We ran r²SCAN on La2ScAu3Al4 (space group P-4m2) and found that its R(450 nm) is 51 %, its R(550 nm) is 49 %, its R(633 nm) is 56 % and its R(650 nm) is 56 %.

When Ca6ZnIn5 (space group Cmmm) is calculated with r²SCAN, the R(450 nm) is 57 %, the R(550 nm) is 56 %, the R(633 nm) is 64 % and the R(650 nm) is 65 %.